Calculated properties

Formula & Functional & Field giving 10⁴ impact ionizations per hole per centimeter [MV/cm] \\
\hline
1.4 µm thick InP layer with a doping concentration of 2 × 10¹⁶ cm⁻³ & PBE bands matched to HSE06, with golden-rule ionisation and PBE phonon scattering in an energy-diffusion equation & 0.392 \\